Simulation summary

r²SCAN+rVV10 predicts that Ca4SbNTe (Cmcm) has a bulk elastic modulus of 52 GPa.